Computed values

We ran r²SCAN+rVV10 on the reaction [C2H3O2]* + Ru(tmm)(CO)3 → [C2H3O2]Ru(tmm)(CO)2* + CO (Ru(tmm)(CO)3 = tricarbonyl(trimethylenemethane)ruthenium) at a full inhibitor layer of acetic acid (bound by AcOH → C2H3O2* + ½ H2; 7.4 per nm²) on clean W(110) (1.48 nm² of surface per supercell) (remark: an unconfirmed saddle) and found that its QTAIM charge of the reacting O atom at the transition state is -1.24 e, its QTAIM charge of the reacting Ru atom at the transition state is 0.87 e and its QTAIM charge of the reacting C atom at the transition state is 1.14 e.

When C on O's site next to interstitial F in monoclinic HfO2 (P21/c) (charge 0, spin 1/2, on the O site with 3 Hf at a mean 2.08 Å, about C1 symmetry, nucleus: F with 3 Hf at 2.17 to 2.45 Å and 1 O at 2.48 Å, part of the defect, 2.53 Å from the atom with the most spin) is calculated with HSE (remark: a lower, rearranged state exists; in a test radical the isotropic part was over 25% off the all-electron value), the a_iso(¹⁹F) is 151 MHz and the anisotropic ¹⁹F hyperfine constant b (A∥ = a + 2b) is 35.0 MHz.